The recoil ejection of HfCl from the surface of aminated monoclinic HfO2(001), with 3.8 bridging NH2 and 3.8 bridging OH per nm², then modified (NH2 replaced by Cl: 0.9 per nm²) (17.14 eV kick of the HfCl group as a whole away from the surface along its normal, attached through 5 Hf-O bonds, Hf 2.54 Å below the topmost atom, 1.06 nm² cell at 0 K, one trajectory, fragment = kicked atoms with any co-departing ligands, minus dropped ones) was studied in r²SCAN molecular dynamics (remark: may be off, as the trajectory didn't conserve energy well), where its sum of the atomic-sphere magnetic moments of the departing fragment at 281.8 fs equals 0.00 μ_B, its sum of the atomic-sphere magnetic moments of the departing fragment at 314.8 fs equals 0.00 μ_B and its sum of the atomic-sphere magnetic moments of the departing fragment at 347.8 fs equals 0.00 μ_B. Within r²SCAN molecular dynamics, the recoil ejection of AlF from the surface of AlN(0001) carrying 3 F per 4 outermost Al (outward-normal kick to the whole AlF group incl. shared ligands, 3 Al-N and 1 F-Al bonds to the surface, Al 1.81 Å below the highest atom, 1.00 nm² cell, 0 K, one trajectory, 13.7 eV recoil, departing fragment = kicked atoms plus ligands that stayed on them, minus any that broke away) is found to have a sum of the atomic-sphere magnetic moments of the departing fragment at 7.24 fs of 0.00 μ_B, a sum of the atomic-sphere magnetic moments of the departing fragment at 15.16 fs of 0.00 μ_B, a sum of the atomic-sphere magnetic moments of the departing fragment at 24.25 fs of 0.00 μ_B, a sum of the atomic-sphere magnetic moments of the departing fragment at 36.52 fs of 0.00 μ_B, a sum of the atomic-sphere magnetic moments of the departing fragment at 54.69 fs of 0.00 μ_B and a sum of the atomic-sphere magnetic moments of the departing fragment at 77.36 fs of 0.30 μ_B. The recoil ejection of Al2Cl5 from the surface of hydroxylated α-Al2O3(0001), with 15.3 bridging OH per nm², then modified (OH replaced by Cl: 15.3 per nm²) (3.395 eV kick of the Al2Cl5 group as a whole away from the surface along its normal, attached through 2 Al-Cl bonds, Al 1.71 Å below the topmost atom, 1.37 nm² cell at 0 K, one trajectory, fragment = kicked atoms with any co-departing ligands, minus dropped ones) was studied in r²SCAN molecular dynamics, where its sum of the atomic-sphere magnetic moments of the departing fragment at 266.04 fs equals 0.00 μ_B, its sum of the atomic-sphere magnetic moments of the departing fragment at 317.03 fs equals 0.00 μ_B, its sum of the atomic-sphere magnetic moments of the departing fragment at 368.03 fs equals 0.00 μ_B, its sum of the atomic-sphere magnetic moments of the departing fragment at 425.03 fs equals 0.00 μ_B, its sum of the atomic-sphere magnetic moments of the departing fragment at 497.03 fs equals 0.00 μ_B and its sum of the atomic-sphere magnetic moments of the departing fragment at 617.02 fs equals 0.00 μ_B. Within r²SCAN molecular dynamics, the recoil ejection of AlO from the surface of initially bare Al(110), then modified (added O: 2.2 per nm²) (kick along the outward normal to the group AlO as a whole with ligands that it shared with its neighbours, which has 6 Al-Al, 1 Al-O and 2 O-Al bonds to the surface and whose Al lies 1.29 Å below the highest atom, 0.90 nm² cell at 0 K, one trajectory after a recoil of 8.59 eV, the departing fragment being the kicked atoms with any ligands that hung on them, less any that have broken away) is found to have a sum of the atomic-sphere magnetic moments of the departing fragment at 8.66 fs of 0.00 μ_B, a sum of the atomic-sphere magnetic moments of the departing fragment at 17.92 fs of 0.00 μ_B, a sum of the atomic-sphere magnetic moments of the departing fragment at 29.14 fs of 0.00 μ_B, a sum of the atomic-sphere magnetic moments of the departing fragment at 40.02 fs of 0.00 μ_B, a sum of the atomic-sphere magnetic moments of the departing fragment at 53.2 fs of 0.00 μ_B and a sum of the atomic-sphere magnetic moments of the departing fragment at 69.17 fs of 0.22 μ_B. Within r²SCAN molecular dynamics, the recoil ejection of SiF(OH) from the surface of siloxane-bridged (0001) face of α-quartz SiO2, starting bare, with an added HF loading of 3.5 per nm² (19.79 eV kick of the SiF(OH) group as a whole away from the surface along its normal, attached through 2 Si-O bonds, Si 2.08 Å below the topmost atom, 1.44 nm² cell at 0 K, one trajectory, fragment = kicked atoms with any co-departing ligands, minus dropped ones) is found to have a sum of the atomic-sphere magnetic moments of the departing fragment at 7.01 fs of 0.00 μ_B, a sum of the atomic-sphere magnetic moments of the departing fragment at 14.2 fs of 0.00 μ_B, a sum of the atomic-sphere magnetic moments of the departing fragment at 23.18 fs of 0.00 μ_B, a sum of the atomic-sphere magnetic moments of the departing fragment at 35.92 fs of 0.00 μ_B, a sum of the atomic-sphere magnetic moments of the departing fragment at 66.17 fs of 0.00 μ_B and a sum of the atomic-sphere magnetic moments of the departing fragment at 119.6 fs of 0.00 μ_B. Within r²SCAN molecular dynamics, the recoil ejection of Zn from the surface of reconstructed amorphous InGaZnO4 with OH, then OH replaced by Cl at 3.4 per nm² (kick along the outward normal to the Zn atom, which has 3 Zn-O and 1 Zn-Cl bonds to the surface and lies 1.79 Å below the highest atom, 1.16 nm² cell at 0 K, one trajectory after a recoil of 14.59 eV, the departing fragment being the kicked atoms with any ligands that hung on them, less any that have broken away) (remark: a learned potential made the glass) is found to have a sum of the atomic-sphere magnetic moments of the departing fragment at 66.41 fs of 0.17 μ_B, a sum of the atomic-sphere magnetic moments of the departing fragment at 81.41 fs of 0.27 μ_B, a sum of the atomic-sphere magnetic moments of the departing fragment at 96.41 fs of 0.32 μ_B, a sum of the atomic-sphere magnetic moments of the departing fragment at 114.41 fs of 0.30 μ_B, a sum of the atomic-sphere magnetic moments of the departing fragment at 135.41 fs of 0.27 μ_B and a sum of the atomic-sphere magnetic moments of the departing fragment at 165.41 fs of 0.33 μ_B. Within r²SCAN molecular dynamics, the recoil ejection of ZnF from the surface of fluorinated wurtzite ZnO(0001), with 5.6 bridging F per nm² (kick along the outward normal to the group ZnF as a whole with ligands that it shared with its neighbours, which has 3 Zn-O, 1 Zn-F and 2 F-Zn bonds to the surface and whose Zn lies 1.10 Å below the highest atom, 1.08 nm² cell at 0 K, one trajectory after a recoil of 6.233 eV, the departing fragment being the kicked atoms with any ligands that hung on them, less any that have broken away) (remark: may be off, as the trajectory didn't conserve energy well) is found to have a sum of the atomic-sphere magnetic moments of the departing fragment at 14.95 fs of 0.00 μ_B, a sum of the atomic-sphere magnetic moments of the departing fragment at 31.02 fs of 0.00 μ_B, a sum of the atomic-sphere magnetic moments of the departing fragment at 51.93 fs of 0.00 μ_B, a sum of the atomic-sphere magnetic moments of the departing fragment at 75.93 fs of 0.00 μ_B, a sum of the atomic-sphere magnetic moments of the departing fragment at 111.93 fs of 0.00 μ_B and a sum of the atomic-sphere magnetic moments of the departing fragment at 150.93 fs of 0.00 μ_B.